formula	space group	case	theory	theoretical Eg (direct) [eV]
rhombohedral ordered Hg₀.₅Mg₀.₅S	R3m	-	DFT (LDA)	0.726
Al6PAs2Sb3	P1	on the lattice of Ga6PAs2Sb3	B3LYP	1.871